Calculated properties

Formula	Symmetry	Case	Functional	Remark	Result
Cu(acac)2 in the solid state	-	molecular crystal in the P21/c structure, primitive cell of 2 formula units	rev-vdW-DF2	this method missed its lab check on differences between like compounds; melting and decomposition are ignored; this method overstates metal-organics' vapor pressures, on average over tenfold; this functional's sublimation energies depend on the pseudopotentials	log₁₀[p_vap(100 °C)/Pa] -0.2
bixbyite In2O3	Ia-3	vanadium (V, which isn't a vacancy) on In's site, charge 0, spin 1, on the In site with 6 O at a mean 2.19 Å, about C2 symmetry, nucleus: In with 6 O at 2.18 to 2.22 Å, 3.8 Å from the atom with the most spin, mean of 2 alike	HSE06 hybrid DFT	the isotropic part lacks core polarization	smallest-magnitude principal component of the indium-115 hyperfine interaction 7.56 MHz; intermediate-magnitude principal value of the ¹¹⁵In hyperfine tensor 7.78 MHz; largest-magnitude principal value of the ¹¹⁵In hyperfine tensor 9.06 MHz
tetragonal BaTiO₃	P4mm, #99	platinum replacing barium (PtBa)	DD-RSH-CAM	the perfect host is probably unstable at 0 K; spin-orbit coupling matters here, and is left out; less sure for a partly filled d or f shell	(5+/+) CTL above the VBM 1.37 eV; (5+/+) CTL below the CBM 2.94 eV; (+/0) CTL above the VBM 1.76 eV; (+/0) CTL below the CBM 2.55 eV
amorphous In-Ga oxide (In:Ga = 1:2)	-	O atom (neighbours Ga at 1.85 Å (which has 4 O), Ga at 1.93 Å (5 O), Ga at 1.93 Å (5 O); 3.09 Å from the defect) at an O vacancy (charge 0; the missing O was bonded to 3 Ga; nearest metals Ga at 1.6 Å, Ga at 1.7 Å, Ga at 2.3 Å, Ga at 2.9 Å and Ga at 3.1 Å), 1 eV broadening, energy scale calibrated to ZnO's measured peak	r2SCAN with half a core hole	such values missed their lab check; a learned potential made the glass	O K-edge absorption threshold (taken at a cross-section of 0.25 Mb) 532.32 eV; center of gravity of the O K-edge absorption from 528 to 548 eV 539.50 eV; position of the 1st of 4 absorption peaks at the O K edge 534.9 eV; O K-edge absorption peak energy (2nd of 4 peaks) 537.3 eV; E_peak (O K-edge absorption, peak 3 of 4) 541.5 eV; O K-edge XANES peak energy (peak 4 of 4) 545.5 eV
Si dangling bond (backed by one Ge, one O and one Si) near the interface of HfO₂/SiO₂ on Si₀.₇₅Ge₀.₂₅(001) strained to Si	-	0.6 Å into the Si0.75Ge0.25 from interface 1, the upper (001) face of Si0.75Ge0.25 against SiO2, total charge +1, reaction: Si-H → H in one of that atom's back bonds	HISS	one path at one site in one model; the same calculation in HSE06 missed its lab check	transition-state total energy relative to the neutral passivated site plus a hole at the Si₀.₇₅Ge₀.₂₅ valence-band edge 2.10 eV
a Si dangling bond (backed by two N and one O) with As in place of the Si near the interface of Si2N2O on Si(001)	-	3.4 Å into the amorphous Si2N2O from interface 2	HSE06 hybrid DFT	one site in one model; one charge is only metastable; this method missed its lab check	thermodynamic transition level ε(0/-1) relative to the Si valence band maximum 2.19 eV
methanol molecule adsorbed on the clean (100) surface of ZrN	-	associative (non-dissociative) adsorption at 0.73 nm⁻²	RPBE	the program warned about an electronic state	length of the shortest adsorbate-to-surface O-Zr bond 2.54 angstrom
W(110) (clean surface)	-	surface W atom (bonded to 10 W, and to C of the adsorbate; 0.1 Å below the adsorbate-free surface's top heavy atom; one of 2 alike) beside intact adsorbed RuCpEt(CO)2, surface concentration Γ = 0.88 nm⁻²	r2SCAN ΔSCF on r2SCAN+rVV10 geometries	its lab check passed, but had no case like this	W 4f7/2 core-level binding energy (CLBE, Fermi-level reference, aligned to one measured peak) 30.98 eV; tungsten 4f7/2 core-electron binding energy shift (ΔCEBE) from the same level in the substrate -0.41 eV; ΔBE_initial(W 4f7/2) vs. substrate peak -0.35 eV; W 4f7/2 final-state shift vs. the substrate line -0.06 eV
a-In–Ga–Zn–O with cation ratio In:Ga:Zn = 1:1:4	-	metal with the most spin at an O vacancy holding one H (charge 0; with one electron trapped on metals)	LAK on r2SCAN geometries	not checked against measurements; a learned potential made the glass; the isotropic part lacks core polarization; such forms are almost never the stable ones; some sites may ionize in a larger cell; some sites have a separate and much higher structure than the next lower charge's	highest isotropic ⁶⁹Ga hyperfine coupling constant among 5 sites where that is Ga 2938 MHz; 1σ of the ⁶⁹Ga Fermi-contact hyperfine coupling across 5 sites where that is Ga 655 MHz
baddeleyite-type HfO₂	-	lanthanum replacing hafnium neighboring sulfur replacing oxygen (LaHf–SO), charge 0, spin 1/2, on the O site with 3 Hf at a mean 2.08 Å, about C1 symmetry, nucleus: S with 2 O at 2.32 to 2.55 Å, 3 Hf at 2.45 to 2.74 Å and 1 La at 2.94 Å, part of the defect and with the most spin	PBEsol on HSE06 geometries	this charge is never the stable one; the isotropic part lacks core polarization	³³S hfcc a_iso 32.0 MHz; anisotropic ³³S hyperfine parameter b (A∥ = a + 2b) 52.4 MHz
the aqueous cleavage of the Ge-O bond of GeH2(SiH3)-OH (a cluster model of SiGe) by HF	-	3 further explicit waters, etchant at 1 mol/L, associative path	ωB97M-V/C-PCM//B3LYP-D4	this method missed its lab check	ΔG_IM relative to the sum of the isolated reactants (adduct intermediate, T = 25 °C) 5.2 kJ/mol; relative Gibbs energy of the post-reaction complex (25 °C, separated reactants as zero) 6.3 kJ/mol
SiHCl₃ on the Si-terminated PtSi(011) surface (axes b < a < c) with a precoverage of 15.8 Si per nm²	-	surface cell area 1.58 nm²	rev-vdW-DF2	the search may have missed a lower arrangement of the layer	adsorbate net charge from Bader charge analysis -0.05 e; change in work function due to adsorption 0.08 eV; wavenumber of the stiffest harmonic adsorbate mode 2203 cm-1
cubic BAs	F-43m	Ni on B's site, in its lowest form at each charge	r2SCAN meta-GGA	one charge would lose its carrier to a band; not checked against measurements	(-/2-) CTL above the VBM 1.38 eV; pressure dependence of the (-1/-2) level above E_V, d(E_T − E_V)/dP -3 meV/GPa; ∂(E_CBM − ε(-1/-2))/∂P -4 meV/GPa
GaN(10-10) (clean surface)	-	Si atom (bonded to 4 F, and to N of the surface) of intact adsorbed SiF4, surface concentration Γ = 1.01 nm⁻²	PBEsol ΔSCF on r2SCAN+rVV10 geometries	not checked against measurements; partly dissociated, with a bond stretched by over 18%	Si 2p3/2 chemical shift referenced to the silicon atom bonded to 4 F in the free SiF₄ molecule -3.23 eV
strontium and tungsten co-doped tetragonal-phase ZrO₂ (P42/nmc), at 6.25% and 6.25% of cation sites, respectively	-	zero pressure, one Zr₂₈Sr₂W₂O₆₄ SQS	r2SCAN+rVV10	-	volume/cation 34.33 Å³
Ge on Ti's site in amorphous Ti42C17N41	-	mean over sites	r2SCAN meta-GGA	not checked against measurements; a learned potential made the glass; some hops differ from the host atom's; sites were chosen for an easy hop of the host's atom	solute–vacancy binding energy for an adjacent Ti vacancy (positive = attraction) 0.53 eV
free-standing TiO₂ in the rutile structure (P42/mnm, (110) slab, thickness = 6 cation layers)	-	2×1 lateral cell (38 Å²), no adsorbates, 2 substitutional Dy at Ti sites and 1 V_O, dopants in the subsurface cation layer	r2SCAN+rVV10	not checked against measurements	mean doping-induced bond-vector change in cation layer 1 from the dopant-side face 0.19 angstrom; mean doping-induced bond-vector change in cation layer 2 from the dopant-side face 1.07 angstrom; mean doping-induced bond-vector change in cation layer 3 from the dopant-side face 0.21 angstrom; mean doping-induced bond-vector change in cation layer 4 from the dopant-side face 0.07 angstrom; mean doping-induced bond-vector change in cation layer 5 from the dopant-side face 0.02 angstrom; mean doping-induced bond-vector change in cation layer 6 from the dopant-side face 0.01 angstrom
Al7BN8	Cm	Nb on B's site, an ordered alloy	DD-RSH-CAM	less sure for a partly filled d or f shell; a charge may not be stable; the carriers may be the host's own	(-/2-) CTL above the VBM 5.78 eV; (-/2-) CTL below the CBM 0.11 eV; (2-/3-) CTL above the VBM 5.82 eV; (2-/3-) CTL below the CBM 0.07 eV
Zn(C₂H₅)(acac)* → Zn(C₂H₅)* + acac* on Co(0001)	-	acac: acetylacetonate	harmonic transition-state theory on optB88-vdW//rev-vdW-DF2	the same calculation in rev-vdW-DF2 missed its lab check on barriers; the path may not begin at the reactant's pose; no saddle, as the path falls straight to the products	log₁₀(k_−1/s⁻¹), reverse step, per site with θ = 1 for each reacting adsorbate, T = 300 °C 9.1; log10 of the fraction of gas-phase collisions with the surface that lead to reaction at 300 °C 0.0
polar orthorhombic (Pca21) HfO2 with Gd on 6.25% of the cation sites and compensating vacancies on 1.56% of the O sites	-	(001) film at +1% biaxial strain, one quasi-random Hf30Gd2O63 cell, uniform polarization reversal with the polar and spacer layers swapping roles	HSE06 on r2SCAN+rVV10 geometries	4f levels left out	theoretical band gap E_g (at the transition state) 4.9 eV
six-coordinate site of α-AlF₃(01-12)	-	reaction Al* + 3 F* + 2 N2H4(g) → Al vacancy + AlF3(N2H4)2(g) at a top Al atom (originally bonded to 6 F), 1.92 nm² surface cell	RPBE//r2SCAN+rVV10	not checked against measurements	ΔE_rxn per atom removed (overall reaction) 1.20 eV
diamond-cubic Ge	Fd-3m, #227	platinum substitutional (PtGe), at the measured lattice, charge +1, spin 1/2, about C3v symmetry, nucleus: Ge with 1 Pt at 2.41 Å and 3 Ge at 2.44 to 2.48 Å, 2.41 Å from the atom with the most spin, mean of 3 alike	r2SCAN on HSE06 geometries	sensitive to the k-mesh; rough, as it's sensitive to the k-mesh; the isotropic part lacks core polarization	⁷³Ge Fermi contact hyperfine interaction -4.52 MHz; anisotropic ⁷³Ge hyperfine coupling constant b (A∥ = a + 2b) -1.38 MHz
a free-standing (100) film of 6 cation layers cut from polar orthorhombic (Pca21) Hf0.5Zr0.5O2	-	polar axis c, Hf and Zr in alternate planes, with 1 × (O replaced by 2 Cl) on each face per 26 Å² cell	r2SCAN+rVV10	not checked against measurements	deviation of the cation interplanar spacing d_1,2 from its bulk value (planes indexed from the surface with positive polarization charge) -5.4 %; deviation of the cation interplanar spacing d_2,3 from its bulk value (planes indexed from the surface with positive polarization charge) -0.7 %; deviation of the cation interplanar spacing d_3,4 from its bulk value (planes indexed from the surface with positive polarization charge) -0.3 %; deviation of the cation interplanar spacing d_4,5 from its bulk value (planes indexed from the surface with positive polarization charge) -0.7 %; deviation of the cation interplanar spacing d_5,6 from its bulk value (planes indexed from the surface with positive polarization charge) -4.8 %
monoclinic ZrO₂	-	tungsten interstitial defect (Wᵢ)	DD-RSH-CAM	a lower state may be missing; a further charge may be stable; this method missed its lab check	q_min (lowest stable charge state) -2 e